Simulation summary

formula & symmetry & case & functional & remark & result \\
\hline
LiPr₂Se₃H & Immm, no. 71 & - & MACE-MPA-0 (machine-learned potential) & - & E_form -1.43 eV per atom \\
Sn2TiS3Se3 & P3m1 & at 2 GPa & rVV10 & - & mean atomic volume 22.8 Å^3/atom \\
MgHgSe₂ & C2/m, no. 12 & - & HSE06@PBE & - & calculated E_gap 1.77 eV \\
Ca₂FeCo₃Si₂P₂ & C2, no. 5 & - & HSE06 hybrid DFT & - & average DOS within approximately ±0.2 eV of the Fermi level 0.227 states/eV per atom \\
Ti₂NiPdGa₂ & P6̄m2, no. 187 & at 12 GPa & r2SCAN meta-GGA & - & average DOS within approximately ±0.2 eV of the Fermi level 0.596 states/eV per atom \\
NbAu3 & Pmmn & - & r2SCAN meta-GGA & - & mean atomic volume 17.4 Å^3/atom \\
Sc3In2YN6 & Amm2 & - & r2SCAN meta-GGA & - & hole effective mass (harmonic mean over directions) 0.414 mₑ \\
In2AlP2Sb & P3m1 & on the lattice of In2GaP2Sb & PET-OMat-S (machine-learned potential) & - & lowest zone-center optical phonon frequency (negative if imaginary) 40.67 cm-1 \\
V₂AlC MAX phase & P6₃/mmc, no. 194 & - & HSE06 hybrid DFT & - & mean atomic volume 11.6 Å^3/atom \\
Ti2WPd3Ge3 & Amm2 & - & PBEsol+DMFT & - & largest persistent d-electron local moment in the paramagnet 0.293 μ_B; largest instantaneous d-shell magnetic moment 1.659 μ_B; quasiparticle mass enhancement 1/Z 1.171 \\
Ti₆PdAu & Pm3̄, no. 200 & - & optPBE-vdW & - & average DOS within approximately ±0.2 eV of the Fermi level 1.260 states/eV per atom \\
SrAg₂S₂ & P3̄m1, no. 164 & - & TASK & - & hole effective mass (harmonic mean over directions) 0.513 mₑ \\
CaMgLa₂ & Pmm2, no. 25 & - & GGA-PBEsol & - & lowest zone-center optical phonon frequency (negative if imaginary) 43.16 cm-1 \\
Na3BiSe4 & I-42m & - & MACE-MPA-0 (machine-learned potential) & without LO-TO splitting & highest-frequency Γ mode without LO–TO splitting 219 cm-1 \\
LiCdP & R3̄m, no. 166 & - & GGA-PBEsol & - & mean atomic volume 18.6 Å^3/atom \\
hexagonal La2O3 & P-3m1 & +1% uniaxial strain along [1-100] & r2SCAN meta-GGA & - & lowest zone-center optical phonon frequency (negative if imaginary) 100.7 cm-1; κl,avg (300 K) 3.877 W/(m·K); lattice thermal conductivity perpendicular to the c axis at 300 K 3.952 W/(m·K); c-axis lattice thermal conductivity at 300 K 3.727 W/(m·K); lattice thermal conductivity (κxx + κyy + κzz)/3 at 300 K with one isotope per element 3.878 W/(m·K) \\